Computed values

Crystal & Space group & System & Functional & Remark & Result & observed \\
\hline
hexagonal Ta3AlC2 & No. 194 & - & r2SCAN meta-GGA & - & volumetric mass density 12.45 g cm⁻³; energy relative to the most stable decomposition products -15 meV/atom; cohesive energy 7.77 eV/atom; D(E_F) 0.071 per eV per atom & density = 12.2 g/cm³ (theoretical density from lattice parameters) \\
orthorhombic NaSn3Se4 & No. 65 & (130)-oriented surface & r²SCAN+rVV10 & - & surface energy 0.36 J/m² & - \\
monoclinic CaPrSi3 & No. 11 & - & r2SCAN meta-GGA & - & maximum zone-center phonon frequency without the nonanalytic correction 433 cm^-1; wavenumber of the softest optical phonon 65 cm^-1; frequency of Ca vibrating in phase with its periodic images 161.7 cm^-1 & - \\
Cd2SnGeP4 & I-4 & - & G0W0 with spin-orbit coupling & - & calculated band gap 1.37 eV & - \\
tetragonal Sc2AlSi2 & No. 127 & - & r²SCAN+rVV10 & - & ω_p,mid/ω_p,max (principal values) 0.97; total solar absorptance of a smooth, flat surface 47 %; luminous transmittance in daylight (10 nm film) 18 %; LSPR quality factor −ε′/ε″ (λ = 633 nm) 0.00; optical reflectance for 633 nm light 50 %; 633 nm reflectivity contrast between light polarizations 5 points & - \\
tetragonal K2V3O8 & No. 100 & - & Meep, on r²SCAN+U with the gap of HSE06 & - & wire grid polariser extinction ratio (ER) at 248 nm 2.8 dB; WGP transmittance T at λ = 248 nm 90 % & - \\
Rb2Tl4O7 & P-31m & (21-30) surface & r²SCAN+rVV10 & - & surface energy 0.72 J/m² & - \\
tetragonal Ag2BeSiTe4 & No. 82 & - & r2SCAN meta-GGA & - & highest principal lattice thermal conductivity (LTC) at 300 K from an r2SCAN phonon BTE calculation 1.65 W/mK & - \\
tetragonal LaIrGeO & No. 129 & - & r²SCAN, with independent particles & - & k_film(193 nm) 1.59; Re(ñ) of the film at 193 nm 2.09; absorber thickness for OD = 3 at λ = 193 nm 66 nm & - \\
La(IO3)3 & Cc & - & r2SCAN meta-GGA & - & incompressibility 41 GPa & - \\
wurtzite-stannite Cu2HgGeS4 & - & - & HSE06 hybrid DFT & - & formation energy from the elements -0.41 eV/atom & - \\
tetragonal Ti3Cu2 & No. 129 & - & r2SCAN meta-GGA & - & net spin moment 0.00 μB/atom & - \\
Ta3Ni7 & P-1 & (010) surface, no spin & r²SCAN+rVV10 & - & surface energy 3.19 J/m² & - \\
monoclinic RbNa7Co2O6 & No. 12 & - & PBEsol+DMFT at 600 K with no U on the anions & - & DMFT absorption onset (α = 5 μm⁻¹) in the insulating state 2.2 eV; optical absorption coefficient α at λ = 633 nm (DMFT) 4.4 per μm; R(633 nm) from DMFT 10 %; paramagnetic-phase gap from DMFT optics 0.6 eV; solar absorptance α_s of the 200 nm insulating film (DMFT) 48 % & - \\
tetragonal Sc2MoO6 & No. 136 & - & r²SCAN+U & - & volume per atom 11.7 Å^3/atom & - \\
cubic cobalt arsenide sulfide & No. 198 & (100)-oriented surface, spin-restricted & r²SCAN+rVV10 & - & surface energy 1.44 J/m² & - \\
tetragonal CuBe2GaS4 & No. 121 & - & a fit to the RPA's screening (on r²SCAN's bands) & - & inverse range of the dielectric screening 1.31 Å⁻¹ & - \\
MgGa2Se2S2 & R-3m & - & r²SCAN+rVV10 & - & highest principal lattice thermal conductivity (LTC) at 300 K from an r2SCAN phonon BTE calculation 18.73 W/mK & - \\
orthorhombic Tb4O4S3 & No. 38 & - & r²SCANh & 4f levels left out & calculated direct gap E_g^dir 3.10 eV; calculated E_g (with SOC) 3.10 eV & - \\
monoclinic Mg2CdS3 & No. 9 & temperature: 300 & Boltzmann equation in PET-MAD, on a structure that the potential relaxed and DFT didn't & - & relative contribution of four-phonon processes to the scattering of heat-carrying modes at 300 K, from the Boltzmann transport equation with a machine-learned potential 10.5 %; thermal-conductivity-weighted median phonon mean free path at 300 K from the BTE with a machine-learning interatomic potential 160.7 nm; 300 K lattice thermal conductivity (LTC) along a from the Peierls–Boltzmann equation using a machine-learned potential 8.66 W/mK; lattice thermal conductivity along the b axis at 300 K from the Boltzmann transport equation with a machine-learning potential 6.41 W/mK; κ_L along c at 300 K (MLIP-BTE) 8.95 W/mK & - \\
orthorhombic ordered Ga0.5Al0.5I2 & No. 52 & (101)-oriented surface & r2SCAN meta-GGA & - & surface energy 0.04 J/m² & - \\
zircon lutetium vanadate & - & - & HSE06, of the electrons alone, at long wavelengths & - & birefringence δ 0.168; refr. index 1.958 & - \\
3R-tantalum carbosulfide & No. 166 & - & optB86b-vdW & - & volumetric mass density 9.14 g cm⁻³; energy relative to the most stable decomposition products -44 meV/atom; D(E_F) 0.28 per eV per atom & - \\
TaBe2B2 & I4/mmm & - & r2SCAN meta-GGA & - & formation energy from the elements -0.42 eV/atom & - \\